First-principles data

Q: What does HSE06 give for TiNi₂ (Cmcm, #63) (+1% uniaxial strain along [010])?
A: The E(ε) − E(0) is 0.389 meV per atom and the uniaxial tensile stress (negative in compression) is 0.957 GPa.

Q: What does EAM (force field) give for Fe₂Co (P-3m1, #164) (-1.5% biaxial strain in the (0001) plane)?
A: The E(ε) − E(0) is 6.528 meV per atom and the mean in-plane stress σ_∥ (positive = tensile) is -6.213 GPa.